DFT results

rhombohedral arsenic(III) telluride / HSE06+D3(BJ) / calculated maximum bandgap in the neighbourhood of the Fermi energy 0.467 eV / calculated gap between the highest occupied and lowest unoccupied levels 0.467 eV [measured: As2Te3 (amorphous): optical gap = 0.83 eV (298 K, from (αħω)^1/2 extrapolation)]
Sc2VC2 (010) surface [No. 15], 14.5 Å film / DFT (r2SCAN) / average DOS within approximately ±0.2 eV of the Fermi level 0.635 states/eV per atom
LiAlSe2 [Pna21], neutral Al vacancy, 32-atom cell, from the pure elements / DFT (PBEsol) / energy of formation 5.00 eV
Ta2IrGa3 [P63/mmc], neutral Ga vacancy, 36-atom cell, from the pure elements / N12 (remark: doubtful: it includes the strain energy of another functional's geometry) / energy of formation 1.82 eV
hafnium dioxide [No. 60] / DD-r2SCANH / median optical transition energy 11.83 eV
Nb2Si [No. 140] / HSE12 / average DOS within approximately ±0.4 eV of the Fermi level 0.453 states/eV per atom
Zr3TiFe4H4 [Fmm2] / DFT (r2SCAN) (remark: doubtful) / net magnetic moment μ 0.35 μ_B/atom
LiZnCl3 [No. 12], neutral Cl self-interstitial, 30-atom cell / r2SCAN+D3(BJ) (remark: doubtful: the result may have an error that comes from the set-up or the analysis) / maximum change in position of a host atom 2.237 Å
ordered ScSe0.8S0.2 (010) surface [No. 71], 10.7 Å film / DFT (r2SCAN) / average DOS within approximately ±0.2 eV of the Fermi level 0.656 states/eV per atom
reidite (zirconium orthosilicate) [No. 88], substitutional Ir impurity at the Si site, 25% Ir / hybrid DFT (HSE06) / calculated gap between the highest occupied and lowest unoccupied levels 1.756 eV / total magnetic moment per cell 1 μ_B / largest on-site spin moment 0.696 μ_B
trigonal GST-427, substitutional Bi impurity at the Te site (site 4 of 4), 1 in 28 / vdW-DF3-opt1 (remark: doubtful: it includes the strain energy of another functional's geometry) / energy of substitution 0.94 eV
NiCu3 [P4/mmm] / DFT (r2SCAN) / length of lattice vector a 2.509 Å / length of lattice vector c 7.074 Å